{"compound": "NaNbN2", "space_group": "No. 166", "method": "r2SCAN shifted to the HSE06 gap", "computed onset above band gap [eV]": 0.31, "onset of direct absorption at 10 per μm [eV]": 2.27, "direct absorption at 589 nm [per μm]": 0.00, "efficiency of an ideal solar cell 0.5 μm thick by direct absorption [%]": 15.1}
{"compound": "BaPdTe", "space_group": "No. 187", "method": "r2SCAN+rVV10", "nearest neighbours (Pd–Te) [Å]": 2.71, "nearest neighbours (Ba–Pd) [Å]": 3.52, "nearest neighbours (Ba–Te) [Å]": 3.52}
{"compound": "Mg6In12Ga", "space_group": "R-3", "method": "r2SCAN", "nearest neighbours (Mg–Ga) [Å]": 2.97, "nearest neighbours (Mg–In) [Å]": 3.02, "nearest neighbours (In–In) [Å]": 3.05}
{"compound": "BaCaAuSi3", "space_group": "No. 69", "method": "r2SCAN", "energy of formation [eV per atom]": -0.6}